hydroxylated wurtzite ZnO(0001), with 5.6 bridging OH per nm², surface Zn atom (bonded to 3 O, and to N of the adsorbate; 1.2 Å below the adsorbate-free surface's top heavy atom) beside the adsorbed product of the step O-H* + SnMe(NMe2)3 → O-SnMe(NMe2)2* + HNMe2, coverage 0.92 per nm² by r²SCAN ΔSCF on r²SCAN+rVV10 geometries (remark: its lab check passed, but had no case like this; the slab has an unscreened polarization field; the product may have lower forms) -> final-state (screening) contribution to the Zn 2p3/2 binding energy shift from the substrate line 0.01 eV